Simulation summary

crystal & system & theory & remark & result \\
\hline
loss of a C atom from COH* to the Co/Si-terminated CoSi$_{2}$(110) surface, leaving OH* + C* & - & harmonic transition-state theory on RPBE//rev-vdW-DF2 & the surface itself rearranges & base-10 logarithm of the forward reaction rate constant in s⁻¹ at 200 °C -0.9; base-10 logarithm of the forward reaction rate constant in s⁻¹ at 300 °C 1.4; base-10 logarithm of the forward reaction rate constant in s⁻¹ at 400 °C 3.0; log10 of the reverse reaction rate per site in s⁻¹ at unit coverages and 300 °C -4.3 \\
loss of one H atom from adsorbed HN(CH$_{3}$)$_{2}$ to the Mo(110) surface, leaving CH$_{3}$NHCH$_{2}$* and H* & - & harmonic transition-state theory on optB88-vdW//rev-vdW-DF2 & the same calculation in rev-vdW-DF2 missed its lab check on barriers & base-10 logarithm of the forward reaction rate constant in s⁻¹ at 200 °C 6.5; base-10 logarithm of the forward reaction rate constant in s⁻¹ at 300 °C 7.6; base-10 logarithm of the forward reaction rate constant in s⁻¹ at 400 °C 8.3; log10 of the reverse reaction rate per site in s⁻¹ at unit coverages and 300 °C 1.9; log10 of the reaction probability per gas-surface collision at 300 °C 0.0 \\
cyclo[CCHCHCHCHCH](ads) → cyclo[CCCHCHCHCH](ads) + H(ads) on the Si-terminated (111) surface of C54-TiSi$_{2}$ & - & harmonic transition-state theory on r2SCAN+rVV10//rev-vdW-DF2 & the same calculation in rev-vdW-DF2 missed its lab check on barriers & base-10 logarithm of the forward reaction rate constant in s⁻¹ at 200 °C 0.3; base-10 logarithm of the forward reaction rate constant in s⁻¹ at 300 °C 2.5; base-10 logarithm of the forward reaction rate constant in s⁻¹ at 400 °C 4.0; log10 of the reverse reaction rate per site in s⁻¹ at unit coverages and 300 °C 1.0 \\
surface step WCl$_{5}$* + Si* → WCl$_{4}$* + SiCl* on the (110) face of tungsten & - & harmonic transition-state theory on rev-vdW-DF2 & this method missed its lab check on barriers; a lower minimum lies just before the saddle; only an estimate, as no saddle converged & log₁₀(k$_{1}$/s⁻¹), forward step, per site with θ = 1 for each adsorbed reactant, T = 200 °C 4.9; log₁₀(k$_{1}$/s⁻¹), forward step, per site with θ = 1 for each adsorbed reactant, T = 300 °C 6.3; log₁₀(k$_{1}$/s⁻¹), forward step, per site with θ = 1 for each adsorbed reactant, T = 400 °C 7.3 \\
the reaction SiF4* → SiF3* + F* on Si-terminated tetragonal MoSi2(112) precovered with 14.5 F per nm² & 1.24 nm² cell & harmonic transition-state theory on r2SCAN+rVV10//rev-vdW-DF2 & the same calculation in rev-vdW-DF2 missed its lab check on clean surfaces' barriers; the surface itself rearranges; the layer rearranges into a lower form than its reference; the layer has a lower arrangement that the search missed; counts from the reactant's rearranged layer; the top may be too high, as its layer is in a higher form than the reactant's; may include a further rebuilding of the surface; only an estimate, as no saddle converged & base-10 logarithm of the forward reaction rate constant in s⁻¹ at 200 °C -22.2; base-10 logarithm of the forward reaction rate constant in s⁻¹ at 300 °C -16.5; base-10 logarithm of the forward reaction rate constant in s⁻¹ at 400 °C -12.5 \\
the reaction CO2* → CO* + O* on Rh(111) precovered with 9.9 O per nm² & 1.01 nm² cell & harmonic transition-state theory on rev-vdW-DF2 & this method missed its lab check on clean surfaces' barriers; the layer rearranges into a higher form than its reference, and a lower one may exist; the search may have missed a lower arrangement of the layer & base-10 logarithm of the forward reaction rate constant in s⁻¹ at 200 °C -13.1; base-10 logarithm of the forward reaction rate constant in s⁻¹ at 300 °C -9.0; base-10 logarithm of the forward reaction rate constant in s⁻¹ at 400 °C -6.0; log10 of the reverse reaction rate per site in s⁻¹ at unit coverages and 300 °C 5.1; log10 γ (reaction probability per gas-phase collision with the surface, no blocking by the layer, 300 °C) -21.2 \\
the reaction Ru(C2H5)(CO)2* → Ru(C2H5)(CO)* + CO* on Ru(0001) & - & harmonic transition-state theory on r2SCAN+rVV10//rev-vdW-DF2 & the same calculation in rev-vdW-DF2 missed its lab check on barriers & base-10 logarithm of the forward reaction rate constant in s⁻¹ at 200 °C 11.3; base-10 logarithm of the forward reaction rate constant in s⁻¹ at 300 °C 11.5; base-10 logarithm of the forward reaction rate constant in s⁻¹ at 400 °C 11.6; log10 of the reverse reaction rate per site in s⁻¹ at unit coverages and 300 °C 10.0 \\
H$_{2}$* + Cl* → HCl* + H* on the mixed cobalt–silicon-terminated (100) surface of CoSi & - & harmonic transition-state theory on rev-vdW-DF2 & this method missed its lab check on barriers; no saddle was found on the path & log₁₀(k$_{1}$/s⁻¹), forward step, per site with θ = 1 for each adsorbed reactant, T = 200 °C 1.8; log₁₀(k$_{1}$/s⁻¹), forward step, per site with θ = 1 for each adsorbed reactant, T = 300 °C 3.9; log₁₀(k$_{1}$/s⁻¹), forward step, per site with θ = 1 for each adsorbed reactant, T = 400 °C 5.5; log10 of the reverse reaction rate per site in s⁻¹ at unit coverages and 300 °C 13.1 \\
the reaction IrF* → Ir* + F* on Ir(211) precovered with 16.4 B per nm² & 1.09 nm² cell & harmonic transition-state theory on optB88-vdW//rev-vdW-DF2 & the same calculation in rev-vdW-DF2 missed its lab check on clean surfaces' barriers; the saddle has no imaginary mode on a rigid slab; the surface itself rearranges & base-10 logarithm of the forward reaction rate constant in s⁻¹ at 200 °C 7.4; base-10 logarithm of the forward reaction rate constant in s⁻¹ at 300 °C 8.2; base-10 logarithm of the forward reaction rate constant in s⁻¹ at 400 °C 8.7 \\
*Al(CH$_{3}$)$_{3}$ → *Al(CH$_{3}$)$_{2}$ + *CH$_{3}$ on Al$_{3}$Sc(111) (Al/Sc-terminated, Sc precoverage 10.3 nm⁻²) & in-plane cell area 1.16 nm² & harmonic transition-state theory on optB88-vdW//rev-vdW-DF2 & the same calculation in rev-vdW-DF2 missed its lab check on clean surfaces' barriers; the surface itself rearranges; the program warned about an electronic state; the barrier may be too high, as the path starts above the reactants' lowest state; may be too fast, as any rise to the separated fragments isn't counted & base-10 logarithm of the forward reaction rate constant in s⁻¹ at 200 °C 8.3; base-10 logarithm of the forward reaction rate constant in s⁻¹ at 300 °C 9.2; base-10 logarithm of the forward reaction rate constant in s⁻¹ at 400 °C 9.9 \\
the reaction CH3CCHCCH2* → CH2CCHCCH2* + H* on Al-terminated RuAl(100) & - & harmonic transition-state theory on r2SCAN+rVV10//rev-vdW-DF2 & the same calculation in rev-vdW-DF2 missed its lab check on barriers & base-10 logarithm of the forward reaction rate constant in s⁻¹ at 200 °C -2.8; base-10 logarithm of the forward reaction rate constant in s⁻¹ at 300 °C -0.3; base-10 logarithm of the forward reaction rate constant in s⁻¹ at 400 °C 1.6; log10 of the reverse reaction rate per site in s⁻¹ at unit coverages and 300 °C 6.4 \\
the reaction HMe-amd* → Me-amd* + H* on Ni/Si-terminated NiSi(111) & HMe-amd: N,N'-dimethylacetamidine, Me-amd: N,N'-dimethylacetamidinate & harmonic transition-state theory on rev-vdW-DF2 & this method missed its lab check on barriers & base-10 logarithm of the forward reaction rate constant in s⁻¹ at 200 °C 7.7; base-10 logarithm of the forward reaction rate constant in s⁻¹ at 300 °C 8.7; base-10 logarithm of the forward reaction rate constant in s⁻¹ at 400 °C 9.4; log10 of the reverse reaction rate per site in s⁻¹ at unit coverages and 300 °C 4.5; log10 of the reaction probability per gas-surface collision at 300 °C 0.0 \\
fragmentation Ta(HBr)NBr$_{4}$(a) → TaNBr$_{4}$(a) + HBr(a) on (10$\bar{1}$1)-oriented ε-TaN with nitrogen termination & - & harmonic transition-state theory on RPBE//rev-vdW-DF2 & the barrier may be too low, as DFT didn't follow the whole path & base-10 logarithm of the forward reaction rate constant in s⁻¹ at 200 °C 13.0; base-10 logarithm of the forward reaction rate constant in s⁻¹ at 300 °C 13.1; base-10 logarithm of the forward reaction rate constant in s⁻¹ at 400 °C 13.1; log10 of the reverse reaction rate per site in s⁻¹ at unit coverages and 300 °C -1.4 \\
CHNH* dissociation into CH* and NH* on Co(0001) & - & harmonic transition-state theory on optB88-vdW//rev-vdW-DF2 & the same calculation in rev-vdW-DF2 missed its lab check on barriers; the saddle has no imaginary mode on a rigid slab & base-10 logarithm of the forward reaction rate constant in s⁻¹ at 200 °C 5.0; base-10 logarithm of the forward reaction rate constant in s⁻¹ at 300 °C 6.4; base-10 logarithm of the forward reaction rate constant in s⁻¹ at 400 °C 7.4; log10 of the reverse reaction rate per site in s⁻¹ at unit coverages and 300 °C 1.8 \\
CH$_{3}$NH_ads → CH$_{3}$_ads + NH_ads on ScSi(010) (Sc/Si-term., c < a < b) & - & harmonic transition-state theory on optB88-vdW//rev-vdW-DF2 & the same calculation in rev-vdW-DF2 missed its lab check on barriers & base-10 logarithm of the forward reaction rate constant in s⁻¹ at 200 °C -4.7; base-10 logarithm of the forward reaction rate constant in s⁻¹ at 300 °C -1.4; base-10 logarithm of the forward reaction rate constant in s⁻¹ at 400 °C 0.8 \\
*CH$_{2}$CH → *CH$_{2}$C + *H on the Al/Ir-terminated IrAl(110) facet & - & harmonic transition-state theory on rev-vdW-DF2 & this method missed its lab check on barriers & base-10 logarithm of the forward reaction rate constant in s⁻¹ at 200 °C 8.5; base-10 logarithm of the forward reaction rate constant in s⁻¹ at 300 °C 9.3; base-10 logarithm of the forward reaction rate constant in s⁻¹ at 400 °C 9.9; log10 of the reverse reaction rate per site in s⁻¹ at unit coverages and 300 °C 7.5 \\
CHCCHCHCC* → CHCCH* + CHCC* reaction on silicon-terminated IrSi(011) (axes b < a < c) & - & harmonic transition-state theory on rev-vdW-DF2 & this method missed its lab check on barriers & base-10 logarithm of the forward reaction rate constant in s⁻¹ at 200 °C -6.0; base-10 logarithm of the forward reaction rate constant in s⁻¹ at 300 °C -2.5; base-10 logarithm of the forward reaction rate constant in s⁻¹ at 400 °C -0.1; log10 of the reverse reaction rate per site in s⁻¹ at unit coverages and 300 °C 3.1 \\
dissociation of adsorbed W(CH$_{3}$)$_{6}$ into adsorbed W(CH$_{3}$)$_{5}$ and CH$_{3}$ on the Si-terminated (112) surface of tetragonal WSi$_{2}$ & - & harmonic transition-state theory on r2SCAN+rVV10//rev-vdW-DF2 & the same calculation in rev-vdW-DF2 missed its lab check on barriers & base-10 logarithm of the forward reaction rate constant in s⁻¹ at 200 °C 12.3; base-10 logarithm of the forward reaction rate constant in s⁻¹ at 300 °C 12.4; base-10 logarithm of the forward reaction rate constant in s⁻¹ at 400 °C 12.5; log10 of the reverse reaction rate per site in s⁻¹ at unit coverages and 300 °C -5.5; log10 of the reaction probability per gas-surface collision at 300 °C -0.1 \\
dissociation of Ti(CH$_{3}$CH(CH$_{2}$)CH$_{3}$)F$_{3}$* into TiF$_{3}$* and CH$_{3}$CH(CH$_{2}$)CH$_{3}$* on Al-terminated γ-TiAl(110) & - & harmonic transition-state theory on RPBE//rev-vdW-DF2 & - & base-10 logarithm of the forward reaction rate constant in s⁻¹ at 200 °C 3.5; base-10 logarithm of the forward reaction rate constant in s⁻¹ at 300 °C 5.3; base-10 logarithm of the forward reaction rate constant in s⁻¹ at 400 °C 6.6 \\
the reaction SiH3CH3* → CH3* + SiH3* on Ni-terminated δ-Ni2Si(100) (axes b < a < c) & - & harmonic transition-state theory on r2SCAN+rVV10//rev-vdW-DF2 & the same calculation in rev-vdW-DF2 missed its lab check on barriers; it probably has a faster way to split; an earlier saddle may be higher & base-10 logarithm of the forward reaction rate constant in s⁻¹ at 200 °C 3.1; base-10 logarithm of the forward reaction rate constant in s⁻¹ at 300 °C 4.8; base-10 logarithm of the forward reaction rate constant in s⁻¹ at 400 °C 6.0; log10 of the reverse reaction rate per site in s⁻¹ at unit coverages and 300 °C 4.2; log10 of the reaction probability per gas-surface collision at 300 °C 0.0 \\
reaction AlH3(N(CH3)3)* → AlH2(N(CH3)3)* + H* on Al/Ni-terminated NiAl(110) precovered with 2.4 acac per nm² & 1.64 nm² cell, acac: acetylacetonate & harmonic transition-state theory on RPBE//rev-vdW-DF2 & may be too fast, as any rise to the separated fragments isn't counted & base-10 logarithm of the forward reaction rate constant in s⁻¹ at 200 °C 11.1; base-10 logarithm of the forward reaction rate constant in s⁻¹ at 300 °C 11.5; base-10 logarithm of the forward reaction rate constant in s⁻¹ at 400 °C 11.8; log10 γ (reaction probability per gas-phase collision with the surface, no blocking by the layer, 300 °C) -8.9 \\
loss of the CH$_{3}$N(CH$_{3}$)CH$_{2}$C(CH$_{3}$)O ligand from Ni(CH$_{3}$N(CH$_{3}$)CH$_{2}$C(CH$_{3}$)O)* to the Ni(111) surface, leaving Ni* & - & harmonic transition-state theory on rev-vdW-DF2 & this method missed its lab check on barriers; close to its periodic image, so may depend on the cell's size & base-10 logarithm of the forward reaction rate constant in s⁻¹ at 200 °C 3.7; base-10 logarithm of the forward reaction rate constant in s⁻¹ at 300 °C 4.9; base-10 logarithm of the forward reaction rate constant in s⁻¹ at 400 °C 5.8; log10 of the reverse reaction rate per site in s⁻¹ at unit coverages and 300 °C 9.7 \\
CH$_{2}$CH* → C$_{2}$H$_{2}$* + H* on the Si-terminated NbSi$_{2}$(10$\bar{1}$2) surface & - & harmonic transition-state theory on optB88-vdW//rev-vdW-DF2 & the same calculation in rev-vdW-DF2 missed its lab check on barriers; the barrier may be far too high, as the path may not begin at the reactant's lowest pose & base-10 logarithm of the forward reaction rate constant in s⁻¹ at 200 °C 7.0; base-10 logarithm of the forward reaction rate constant in s⁻¹ at 300 °C 8.0; base-10 logarithm of the forward reaction rate constant in s⁻¹ at 400 °C 8.7; log10 of the reverse reaction rate per site in s⁻¹ at unit coverages and 300 °C 6.3 \\
the reaction Mo(N(CH3)2)(NH2)* + H* → Mo(NH2)* + HN(CH3)2* on Mo/N-terminated β-Mo2N(001) & - & harmonic transition-state theory on r2SCAN+rVV10//rev-vdW-DF2 & the same calculation in rev-vdW-DF2 missed its lab check on barriers; the saddle is only one stage's, and another may be higher; DFT didn't follow the whole path & log₁₀(k$_{1}$/s⁻¹), forward step, per site with θ = 1 for each adsorbed reactant, T = 200 °C -5.4; log₁₀(k$_{1}$/s⁻¹), forward step, per site with θ = 1 for each adsorbed reactant, T = 300 °C -2.1; log₁₀(k$_{1}$/s⁻¹), forward step, per site with θ = 1 for each adsorbed reactant, T = 400 °C 0.3; log10 of the reverse reaction rate per site in s⁻¹ at unit coverages and 300 °C 8.2 \\